Computed values

crystal; symmetry; case; functional; remark; work function Φ [eV]
AlO6Ta2(001) surface; P4_2/mnm; 8.9 Å film; HSE; doubtful: a missing or small moment may come from starting with too little spin, or none; 4.26
AuZn2Ga; P4/mmm; (110) surface, 9.8 Å film; r²SCAN; -; 4.35
BCo2GeY(100) surface; I4mm; 7.4 Å film; optB88-vdW; -; 3.53
BaIn2PdPt(100) surface; P4/nmm; 9.5 Å film; r²SCAN; doubtful: the cells may differ in a second way, such as a distortion that only some of them made, so their differences needn't come from the stated change; 3.40
Cr5V3(110) surface; P4/mmm; 10.1 Å film; HSE; -; 4.83
NbRh3Ti2(110) surface; P4/mmm; 8.2 Å film; r²SCAN; -; 4.27
CaGaInPd2; -; (100)-oriented film, about 9 Å thick (on the ordered crystal's own axes), with Sn for the outermost Ga; rev-vdW-DF2; -; 4.12
CV2(110) surface; Pbcn; 3.5 Å film; DFT-LDA; -; 3.95
La4OSn2(100) surface; I4/mmm; 12.1 Å film; r²SCAN; -; 2.82
SbSc5Se5; -; (100)-oriented film, about 12 Å thick (on the ordered crystal's own axes); optB88-vdW; -; 4.04
AgAl(100) surface; P4/mmm; 4.3 Å film; r²SCAN+SOC; doubtful; 4.22
IrCu; -; (100) film, about 11 Å thick ({111} on the underlying cubic axes), with Pt for the outermost Cu; r²SCAN; -; 5.57
CuMg2Sc(100) surface; I4/mmm; 6.7 Å film; r²SCAN; -; 3.46
AlAu6Pd2(100) surface; C2/m; 7.0 Å film; r²SCAN+SOC; -; 5.00
Ba2GeSn(010) surface; Amm2; 7.7 Å film; r²SCAN; -; 3.18
AgGaZn(11-20) surface; P3m1; 7.3 Å film; r²SCAN+D3(BJ)-ATM; -; 4.00